DFT-HSE06 gives CsRb2TaS2Se2 [Fmm2] (remark: doubtful: it includes the strain energy of another functional's geometry) an energy of mixing ΔE_mix (reference states: Rb₃TaS₂Se₂ and Cs₃TaS₂Se₂, both in space group Fmm2) of -6.024 meV/atom.